Computed values

crystal & space group & system & theory & remark & distance between Ar and its nearest neighbor F in the +2 charge state [Å] & distance between Ar and its nearest neighbor Mg in the +1 charge state [Å] \\
\hline
rutile MgF$_2$ & P4$_2$/mnm, no. 136 & interstitial argon atom & DFT-HSE06 & the guest may have taken a host atom's site; this charge state isn't settled & 1.74 & 2.37 \\